With r2SCAN, we obtain for MgMnPtO6 (P-31c, #163) a resistivity × MFP, worst axis of 42.6 ×10⁻¹⁶ Ω m² and a current spin polarization of 100 %.
With r2SCAN, we obtain for YZrPd4Al2 (P-6m2, #187) a resistivity × MFP, worst axis of 19.3 ×10⁻¹⁶ Ω m².
With r2SCAN, we obtain for Ag2Zn7 (Cmcm, #63) a resistivity × MFP, worst axis of 14.4 ×10⁻¹⁶ Ω m².
With r2SCAN, we obtain for Ti2ZnIn (I4/mmm, #139) a resistivity × MFP, worst axis of 53.8 ×10⁻¹⁶ Ω m².
With r2SCAN, we obtain for AgZnIn3 (P21/m, #11) a resistivity × MFP, worst axis of 16.1 ×10⁻¹⁶ Ω m².
Calculations on La2Zn15In2 (R-3m, #166) with r2SCAN yield a resistivity × MFP, worst axis of 24.5 ×10⁻¹⁶ Ω m².
Calculations on Zr2RhPd5 (Pbam, #55) with r2SCAN yield a resistivity × MFP, worst axis of 22.1 ×10⁻¹⁶ Ω m².
Calculations on La2Cu4Ga3Al (P-4m2, #115) with r2SCAN yield a resistivity × MFP, worst axis of 18.0 ×10⁻¹⁶ Ω m².
Calculations on LaAuZnAl2 (I-4m2, #119) with r2SCAN yield a resistivity × MFP, worst axis of 15.1 ×10⁻¹⁶ Ω m².
Calculations on TiPt2Zn (I4/mmm, #139) with r2SCAN yield a resistivity × MFP, worst axis of 58.3 ×10⁻¹⁶ Ω m².
Calculations on Rh2Sn5 (C2/c, #15) with r2SCAN yield a resistivity × MFP, worst axis of 25.4 ×10⁻¹⁶ Ω m².
Calculations on IrNb3S8 (C2/m) with r2SCAN+rVV10 yield a resistivity × MFP, worst axis of 170 ×10⁻¹⁶ Ω m².
Calculations on Mg5PdAu4 (P4/mmm, #123) with r2SCAN yield a resistivity × MFP, worst axis of 11.7 ×10⁻¹⁶ Ω m².
Calculations on FrEuMnSe3 (Cmcm) with r2SCAN+rVV10 yield a resistivity × MFP, worst axis of 609 ×10⁻¹⁶ Ω m² and a current spin polarization of 100 %.
Calculations on Sc2MgAl (P4/mmm) with r2SCAN yield a resistivity × MFP, worst axis of 31.1 ×10⁻¹⁶ Ω m².
With r2SCAN, we obtain for La2Co2Cu (Immm, #71) a resistivity × MFP, worst axis of 34.0 ×10⁻¹⁶ Ω m².
With r2SCAN+rVV10, we obtain for Ag3Sb4Te8 (C2/m, #12) a resistivity × MFP, worst axis of 34.2 ×10⁻¹⁶ Ω m².
With r2SCAN, we obtain for Ni2Rh2Zn (C2/m, #12) a resistivity × MFP, worst axis of 16.2 ×10⁻¹⁶ Ω m² and a current spin polarization of 47 %.
With r2SCAN, we obtain for Ti5N3H2 (R-3m, #166) a resistivity × MFP, worst axis of 19.5 ×10⁻¹⁶ Ω m².
With r2SCAN, we obtain for SmPdCd (P-62m) a resistivity × MFP, worst axis of 25.1 ×10⁻¹⁶ Ω m².
Calculations on Hf2NiN (Cmcm, #63) with r2SCAN yield a resistivity × MFP, worst axis of 16.9 ×10⁻¹⁶ Ω m².
With r2SCAN, we obtain for Ag2Ga4Al3 (C2/m, #12) a resistivity × MFP, worst axis of 16.9 ×10⁻¹⁶ Ω m².
With r2SCAN, we obtain for CaAg4Ge2 (Cmmm, #65) a resistivity × MFP, worst axis of 16.8 ×10⁻¹⁶ Ω m².
With r2SCAN, we obtain for YMg2Ag2 (P-3m1, #164) a resistivity × MFP, worst axis of 18.2 ×10⁻¹⁶ Ω m².
With r2SCAN, we obtain for VFe2Pt8 (C2/m, #12) a resistivity × MFP, worst axis of 19.7 ×10⁻¹⁶ Ω m² and a current spin polarization of 14 %.
Calculations on MgIrGa (P-6m2, #187) with r2SCAN yield a resistivity × MFP, worst axis of 25.5 ×10⁻¹⁶ Ω m².
With r2SCAN, we obtain for Pd7AgSb2 (I4/mmm) a resistivity × MFP, worst axis of 17.2 ×10⁻¹⁶ Ω m².
With r2SCAN+U, we obtain for Mn6O5F7 (P1, #1) a resistivity × MFP, worst axis of 356 ×10⁻¹⁶ Ω m² and a current spin polarization of 100 %.
With r2SCAN, we obtain for Ca2Ag3In2 (C2/m, #12) a resistivity × MFP, worst axis of 31.8 ×10⁻¹⁶ Ω m².
Calculations on LaAu5Ga2 (Immm, #71) with r2SCAN yield a resistivity × MFP, worst axis of 20.9 ×10⁻¹⁶ Ω m².
With r2SCAN, we obtain for Ta2Nb3Ru (Cmmm, #65) a resistivity × MFP, worst axis of 11.2 ×10⁻¹⁶ Ω m².
With r2SCAN, we obtain for Y2ScPd (P4/mmm, #123) a resistivity × MFP, worst axis of 24.1 ×10⁻¹⁶ Ω m² and a current spin polarization of 2 %.